DFT results

- ZrO2 (polar orthorhombic, No. 29) doped with Al on 6.25% of cation sites and Cl on 3.12% of anion sites, no applied stress, random alloy modelled by one Zr30Al2O62Cl2 SQS, single-domain, axis convention: 1 the longest axis, 3 parallel to P on the fluorite-referenced branch: DFT (LDA) (remark: not checked against measurements) stiffness matrix element C44 82 GPa, stiffness matrix element C55 71 GPa, stiffness matrix element C66 109 GPa
- Y,Mo-codoped polar orthorhombic ZrO2 (Pca2₁) with 6.25% Y and 3.12% Mo on the cation sites, no applied stress, random alloy modelled by one Zr29Y2MoO64 SQS, single-domain, axis convention: 1 the longest axis, 3 parallel to P on the fluorite-referenced branch: DFT-r2SCAN (remark: not checked against measurements) stiffness matrix element C44 81 GPa, stiffness matrix element C55 71 GPa, stiffness matrix element C66 111 GPa
- Hf0.25Zr0.75O2:Ca (Pca2₁, 6.25% cation-site substitution, 3.12% of O sites vacant for charge balance), no applied stress, random alloy modelled by one Zr23Hf7Ca2O62 SQS, single-domain, axis convention: 1 the longest axis, 3 parallel to P on the fluorite-referenced branch: DFT (LDA) (remark: not checked against measurements) stiffness matrix element C44 80 GPa, stiffness matrix element C55 77 GPa, stiffness matrix element C66 107 GPa
- Y,Mo-codoped polar orthorhombic HfO2 (Pca2₁) with 6.25% Y and 3.12% Mo on the cation sites, no applied stress, random alloy modelled by one Hf29Y2MoO64 SQS, single-domain, axis convention: 1 the longest axis, 3 parallel to P on the fluorite-referenced branch: DFT-PBEsol (remark: not checked against measurements) stiffness matrix element C44 87 GPa, stiffness matrix element C55 85 GPa, stiffness matrix element C66 124 GPa
- polar orthorhombic (Pca21) ZrO2 with Tm on 6.25% of the cation sites and compensating vacancies on 1.56% of the O sites, stress-free, one quasi-random Zr30Tm2O63 cell, single domain, axis 1 the long one and 3 along the polarization as counted from fluorite: DFT-PBEsol (remark: not checked against measurements) stiffness matrix element C44 76 GPa, stiffness matrix element C55 73 GPa, stiffness matrix element C66 107 GPa
- polar orthorhombic (Pca21) HfO2 with N on 3.12% of the anion sites and compensating vacancies on 1.56% of the O sites, (001) film at 0% biaxial strain, Hf32O61N2 cell, single domain, axis 1 the long one and 3 along the polarization as counted from fluorite: DFT (LDA) (remark: not checked against measurements) stiffness matrix element C44 91 GPa, stiffness matrix element C55 96 GPa, stiffness matrix element C66 133 GPa
- ZrO2 (polar orthorhombic, No. 29) doped with Y on 6.25% of cation sites and Cl on 3.12% of anion sites, no applied stress, random alloy modelled by one Zr30Y2O62Cl2 SQS, single-domain, axis convention: 1 the longest axis, 3 parallel to P on the fluorite-referenced branch: r2SCAN+rVV10 (remark: not checked against measurements) stiffness matrix element C44 80 GPa, stiffness matrix element C55 84 GPa, stiffness matrix element C66 115 GPa